DFT results

[DFT (r2SCAN)] calcium ferrite-type CaAl2O4: TDDFT reflectance at 58.4 nm = 19.0 %, TDDFT reflectance at 30.4 nm = 2.87 %, absorption length at 58.4 nm (TDDFT) = 5.9 nm, absorption length at 30.4 nm (TDDFT) = 15.2 nm
[DFT (r2SCAN)] NpGdTe4 (P4mm): TDDFT reflectance at 58.4 nm = 1.48 %, TDDFT reflectance at 30.4 nm = 0.34 %, absorption length at 58.4 nm (TDDFT) = 37.1 nm, absorption length at 30.4 nm (TDDFT) = 27.2 nm
[DFT (r2SCAN)] α-quartz silica (P3_221): TDDFT reflectance at 58.4 nm = 10.7 %, TDDFT reflectance at 30.4 nm = 0.62 %, absorption length at 58.4 nm (TDDFT) = 7.7 nm, absorption length at 30.4 nm (TDDFT) = 23.9 nm
[DFT (LDA)] K2PtCl6-type cesium hexachlorotechnetate: TDDFT reflectance at 58.4 nm = 13.0 %, TDDFT reflectance at 30.4 nm = 0.35 %, absorption length at 58.4 nm (TDDFT) = 9.3 nm, absorption length at 30.4 nm (TDDFT) = 76.4 nm
[DFT (LDA)] trivanadium tetrasulfide (C2/m): TDDFT reflectance at 58.4 nm = 26.8 %, TDDFT reflectance at 30.4 nm = 0.12 %, absorption length at 58.4 nm (TDDFT) = 10.0 nm, absorption length at 30.4 nm (TDDFT) = 45.0 nm
[DFT (r2SCAN)] Mo3Ti3B4 (Amm2): TDDFT reflectance at 58.4 nm = 34.4 %, TDDFT reflectance at 30.4 nm = 2.09 %, absorption length at 58.4 nm (TDDFT) = 7.5 nm, absorption length at 30.4 nm (TDDFT) = 8.2 nm